First-principles data

tetragonal lead tetrafluoride in No. 139 by PBE+D3(BJ) (remark: doubtful) → hole eff. mass (directional harmonic avg.) 3.898 m_0
NaLi5CdBr8 in Immm by PBE+D3(BJ) (remark: doubtful) → hole eff. mass (directional harmonic avg.) 1.311 m_0
monoclinic HfSSe in No. 12, two-dimensional crystal, 3 ML by rev-vdW-DF2 → hole eff. mass (directional harmonic avg.) 0.190 m_0
orthorhombic LiCa₂Mg₂B₃N₆ in No. 69 by PBEsol → hole eff. mass (directional harmonic avg.) 0.786 m_0, G_VRH 41.48 GPa, Hill-averaged Young's modulus 109.2 GPa, highest Γ-point phonon frequency of the simulation cell 1794 cm^-1, Poisson's ratio (Hill) 0.316, polycrystalline longitudinal sound velocity 7.592 km/s
tetragonal Li₄BaP₂ in No. 141 by vdW-DF-cx → hole eff. mass (directional harmonic avg.) 2.975 m_0
α-tin selenide, two-dimensional crystal, 2 ML by LDA → hole eff. mass (directional harmonic avg.) 0.185 m_0
InGaSSe in P3m1, sheet, 1 layer by PBE+D3(BJ) → hole eff. mass (directional harmonic avg.) 0.289 m_0
2H-MoTe2 in P63/mmc, sheet, 3 layers by rev-vdW-DF2 → hole eff. mass (directional harmonic avg.) 1.972 m_0